formula; system; functional; remark; result
tantalum–rhenium neutral-atom pair in isolation; lowest electronic state found, classical scattering by the repulsive part of the potential, by centre-of-mass energy; scalar-relativistic r2SCAN; not checked against measurements; "σm at 100 eV 4.92 Å²; σm at 300 eV 3.43 Å²; σm at 1000 eV 2.11 Å²; σm at 3000 eV 1.26 Å²"
carbon–strontium neutral-atom pair in isolation; lowest electronic state found, classical scattering by the repulsive part of the potential, by centre-of-mass energy; scalar-relativistic CCSD(T); not checked against measurements; "σm at 100 eV 2.53 Å²; σm at 300 eV 1.45 Å²; σm at 1000 eV 0.655 Å²; σm at 3000 eV 0.280 Å²"
calcium–lanthanum neutral-atom pair in isolation; lowest electronic state found, classical scattering by the repulsive part of the potential, by centre-of-mass energy; scalar-relativistic ωB97M-V; not checked against measurements; "σm at 100 eV 4.88 Å²; σm at 300 eV 2.90 Å²; σm at 1000 eV 1.46 Å²; σm at 3000 eV 0.740 Å²"
an isolated pair of neutral Na and Ga atoms; lowest electronic state found, classical scattering by the repulsive part of the potential, by centre-of-mass energy; scalar-relativistic Hartree-Fock; not checked against measurements; "σm at 100 eV 2.83 Å²; σm at 300 eV 1.68 Å²; σm at 1000 eV 0.797 Å²; σm at 3000 eV 0.363 Å²"
chlorine–iodine neutral-atom pair in isolation; lowest electronic state found, classical scattering by the repulsive part of the potential, by centre-of-mass energy; scalar-relativistic PBE0; not checked against measurements; "σm at 100 eV 4.69 Å²; σm at 300 eV 2.80 Å²; σm at 1000 eV 1.40 Å²; σm at 3000 eV 0.672 Å²"
tin–xenon neutral-atom pair in isolation; lowest electronic state found, classical scattering by the repulsive part of the potential, by centre-of-mass energy; scalar-relativistic r2SCAN; not checked against measurements; "σm at 100 eV 6.06 Å²; σm at 300 eV 3.78 Å²; σm at 1000 eV 2.13 Å²; σm at 3000 eV 1.14 Å²"
arsenic–selenium neutral-atom pair in isolation; lowest electronic state found, classical scattering by the repulsive part of the potential, by centre-of-mass energy; scalar-relativistic r2SCAN; not checked against measurements; "σm at 100 eV 4.06 Å²; σm at 300 eV 2.50 Å²; σm at 1000 eV 1.39 Å²; σm at 3000 eV 0.723 Å²"
an isolated pair of neutral Al and Mo atoms; lowest electronic state found, classical scattering by the repulsive part of the potential, by centre-of-mass energy; scalar-relativistic CCSD(T); not checked against measurements; σm at 100 eV 3.74 Å²
arsenic–indium neutral-atom pair in isolation; lowest electronic state found, classical scattering by the repulsive part of the potential, by centre-of-mass energy; scalar-relativistic PBE0; not checked against measurements; "σm at 100 eV 4.54 Å²; σm at 300 eV 2.94 Å²; σm at 1000 eV 1.65 Å²; σm at 3000 eV 0.863 Å²"
aluminum–silver neutral-atom pair in isolation; lowest electronic state found, classical scattering by the repulsive part of the potential, by centre-of-mass energy; scalar-relativistic Hartree-Fock; not checked against measurements; "σm at 100 eV 3.68 Å²; σm at 300 eV 2.26 Å²; σm at 1000 eV 1.12 Å²; σm at 3000 eV 0.537 Å²"
an isolated pair of neutral Rb and Sb atoms; lowest electronic state found, classical scattering by the repulsive part of the potential, by centre-of-mass energy; scalar-relativistic ωB97M-V; not checked against measurements; "σm at 100 eV 5.48 Å²; σm at 300 eV 3.35 Å²; σm at 1000 eV 1.84 Å²; σm at 3000 eV 0.961 Å²"
silver–tellurium neutral-atom pair in isolation; lowest electronic state found, classical scattering by the repulsive part of the potential, by centre-of-mass energy; scalar-relativistic r2SCAN; not checked against measurements; "σm at 100 eV 5.37 Å²; σm at 300 eV 3.55 Å²; σm at 1000 eV 2.01 Å²; σm at 3000 eV 1.09 Å²"